First-principles data

* Si2(ads) → 2 Si(ads) on Mo(321): optB88-vdW//rev-vdW-DF2 (remark: the same calculation in rev-vdW-DF2 missed its lab check; an adsorbate's atoms are at most weakly bonded to each other) activation barrier from the adsorbed reactant 0.29 eV
* hydrogen transfer from adsorbed SiH2N(C(CH3)(NCH3))(CH3) to the Ru(10-15) surface leaving adsorbed SiHN(C(CH3)(NCH3))(CH3): RPBE//rev-vdW-DF2 (remark: the top lies below the separated reactants or products) activation barrier from the adsorbed reactant -0.01 eV
* surface reaction OH(ads) → H(ads) + O(ads) on Rh(111): optB88-vdW//rev-vdW-DF2 (remark: the same calculation in rev-vdW-DF2 missed its lab check) activation barrier from the adsorbed reactant 1.05 eV
* C2 dissociation (C2* → 2 C*) on the Si termination of TaSi2(10-12): rev-vdW-DF2 (remark: this method missed its lab check; the saddle has no imaginary mode on a rigid slab) activation barrier from the adsorbed reactant 1.26 eV
* the reaction CH3NH2* → CH3NH* + H* on Al/Sc-terminated Al3Sc(111): rev-vdW-DF2 (remark: this method missed its lab check) activation barrier from the adsorbed reactant 1.17 eV, energy of the transition state relative to the gas-phase reactant 0.00 eV
* reaction Al(CH3CH(CH2)CH3)(acac)* → Al(CH3CH(CH2)CH3)* + acac* on Al-terminated RuAl(100), acac: acetylacetonate: rev-vdW-DF2 (remark: this method missed its lab check; DFT didn't follow the whole path) activation barrier from the adsorbed reactant 2.23 eV
* CH2* → CH* + H* on the Mo/Si-terminated (110) surface of tetragonal MoSi2: optB88-vdW//rev-vdW-DF2 (remark: the same calculation in rev-vdW-DF2 missed its lab check) activation barrier from the adsorbed reactant 0.18 eV
* the reaction BHN(CH3)2* → BN(CH3)2* + H* on W(110): RPBE//rev-vdW-DF2 activation barrier from the adsorbed reactant 0.38 eV